Calculated properties

Formula & Space group & Functional & Result \\
\hline
C2H14CuF8N2O4V2 & P-1 & r2SCAN+U+rVV10 & elastic tensor component C45 5.2 GPa; elastic tensor component C46 -1.8 GPa; elastic tensor component C56 -0.6 GPa \\
Pd(SO4)2 & C2/m & r2SCAN+rVV10 & elastic tensor component C46 -3.0 GPa \\
Nd4S3Br6 & C2/c & r2SCAN+rVV10 & elastic tensor component C44 31.6 GPa; elastic tensor component C55 25.6 GPa; elastic tensor component C66 7.3 GPa; elastic tensor component C15 0.4 GPa; elastic tensor component C25 3.2 GPa; elastic tensor component C35 -2.2 GPa \\
Sc2Al3Si2 & C2/m & r2SCAN & elastic tensor component C44 95.2 GPa; elastic tensor component C55 77.7 GPa; elastic tensor component C66 76.1 GPa; elastic tensor component C15 4.4 GPa; elastic tensor component C25 7.4 GPa; elastic tensor component C35 10.6 GPa \\
SrHg2Sn2 & C2/m & r2SCAN & elastic tensor component C44 23.2 GPa; elastic tensor component C55 19.2 GPa; elastic tensor component C66 20.7 GPa; elastic tensor component C15 0.2 GPa; elastic tensor component C25 -5.2 GPa; elastic tensor component C35 -1.6 GPa \\
La2Ir4AsP3 & P-4m2 & r2SCAN & elastic tensor component C11 256 GPa; elastic tensor component C12 144 GPa; elastic tensor component C13 137 GPa; elastic tensor component C33 289 GPa; elastic tensor component C44 95.5 GPa; elastic tensor component C66 91.5 GPa \\
Ba2CuAu2 & C2/m & r2SCAN & elastic tensor component C46 1.3 GPa \\
ZnMnWO6 & P42nm & r2SCAN+U & elastic tensor component C11 274 GPa; elastic tensor component C12 188 GPa; elastic tensor component C13 145 GPa; elastic tensor component C33 412 GPa; elastic tensor component C44 94.3 GPa; elastic tensor component C66 187 GPa \\